Within DFT (PBEsol), a 2D form of Hf₃ZrSe₇Te (under an in-plane biaxial strain of +2.4%) is found to have a VBM depth below vacuum of 5.24 eV. A 2D form of gallium monotelluride (in-plane uniaxial ε = +1%, ⊥ shortest lattice translation) was studied in PBEsol+D3, where its VBM depth below vacuum equals 5.05 eV. A 2D form of GeBi₂Te₄ was studied in r2SCAN meta-GGA (remark: doubtful), where its VBM depth below vacuum equals 4.77 eV. Within PBE+D3(BJ), a 2D form of In₂SeS (remark: doubtful) is found to have a VBM depth below vacuum of 6.20 eV. Within PW91, a 2D form of GeBiSbS₄ (under an in-plane biaxial strain of +0.8%) (remark: doubtful) is found to have a VBM depth below vacuum of 5.93 eV. A sheet of W2Se3Te was studied in HSE06 hybrid DFT (remark: doubtful), where its VBM depth below vacuum equals 5.14 eV. A 2D form of BiSbTe₃ (in-plane uniaxial ε = +1.5%, ⊥ shortest lattice translation) was studied in PBE+D4, where its VBM depth below vacuum equals 5.14 eV. A sheet of WMoO6 was studied in DFT-LDA (remark: doubtful), where its VBM depth below vacuum equals 8.34 eV. A 2D form of stannic sulfide (under an in-plane biaxial strain of +1.5%) was studied in HSE06@PBE, where its VBM depth below vacuum equals 7.47 eV. Within r2SCAN meta-GGA, a 2D form of zirconium disulphide (+1.5% uniaxial strain along the shortest lattice vector, other dimensions fixed) is found to have a VBM depth below vacuum of 6.81 eV. A sheet of HfZrSeS3O2 (-2% biaxial strain in its plane) was studied in DFT (PBEsol) (remark: doubtful), where its VBM depth below vacuum equals 4.91 eV. Within DFT (PBEsol), a 2D form of Bi₃SbTe₆ (uniaxial strain of +1% parallel to the shortest primitive vector) is found to have a VBM depth below vacuum of 5.27 eV.